Calculated properties

Crystal, Space group, System, Theory, Remark, Result
Cs₂Cu₂Br₅I, No. 42, -, PET-OMat-S (machine-learned potential), -, heat of formation -1.0 eV per atom
KLaTi₂O₆, No. 123, -, SCAN, -, theoretical electronic band gap 2.2 eV
NbW₂MoS₈, No. 156, -, LDA, doubtful, mean density of states in a window of roughly ±0.4 eV centred on EF 0.188 states/eV per atom
antiperovskite Mn₃ZnC, -, ferromagnetic order, AM05, -, heat of formation 0.0 eV per atom
ordered Mo₀.₂₅W₀.₇₅S₂, No. 44, -, GFN1-xTB (tight binding), -, electron band mass 0.83 m_0
TaNb₅N₆, No. 187, under biaxial strain of +1.2% in the (0001) plane, MACE-MPA-0 (machine-learned potential), -, energy relative to the unstrained structure 5.782 meV atom⁻¹; half-trace of the in-plane stress tensor (compression negative) 7.032 GPa
NaLiCoF₄, No. 91, -, PBE+U, -, lattice parameter a 6.258 Å; unit cell dimension c 8.995 Å
molybdenum disulphide (MoS₂), -, sheet, RPBE, -, E_vac − E_CBM 4.3 eV